Within r²SCAN+rVV10, In₃AsSe₃ (space group Cm, #8) is found to have a shear modulus G of 16.9 GPa, a Young's modulus of 43.3 GPa, a Poisson ratio of 0.28, a mass density of 5.33 g/cm³, a bulk modulus B of 32.8 GPa and a universal anisotropy index (5G_V/GR + KV/KR − 6) of 1.3.
barium palladium sulfide (Ba₆PdS₅) (space group C2/m, #12) was studied in r²SCAN+rVV10, where its nearest-neighbour bond length d(Ba–S) equals 3.18 Å and its nearest-neighbour bond length d(Ba–Pd) equals 3.22 Å.
Within DFT-r2SCAN, the Ti-Mo-Cr compound TiMo₄Cr (space group C2/m, #12) is found to have an E_form of 0.0 eV atom⁻¹.
barium scandium oxide (Ba₂Sc₂O₅) (space group C2/c, #15) was studied in DFT-r2SCAN, where its EFG Vzz (Ba) equals -13.4 ×10²¹ V/m², its EFG asymmetry (Ba) equals 0.87, its absolute value of eQV_zz/h at the barium nucleus equals 76.7 MHz, its highest pure quadrupole resonance frequency of barium equals 42.9 MHz, its EFG Vzz (Sc) equals -6.05 ×10²¹ V/m² and its EFG asymmetry (Sc) equals 0.28.
potassium copper fluoride (K₂CuF₄) (space group I4/mmm, #139) was studied in DFT-HSE06, where its calculated energy band gap equals 2.8 eV.
Cu6AuSi2 (space group C2/m) was studied in DFT-r2SCAN, where its reflectivity (450 nm) equals 52 %, its reflectivity (550 nm) equals 54 %, its reflectivity (633 nm) equals 54 % and its reflectivity (650 nm) equals 55 %.
Ti₂CBi (space group P6₃/mmc, #194) was studied in DFT-r2SCAN, where its absorption cross section per unit volume of a small sphere in water from 400 to 700 nm equals 16 μm²/μm³ and its absorption cross section per unit volume of a small sphere in water from 700 to 1350 nm equals 5.4 μm²/μm³.
copper mercury iodide (CuHgI₃) (space group C2/m, #12) was studied in r²SCAN+rVV10, where its ΔE_hull equals 61 meV atom⁻¹, its E_coh equals 2.06 eV atom⁻¹, its mass density equals 5.97 g/cm³ and its ΔHf (incl. SOC) equals -0.210 eV atom⁻¹.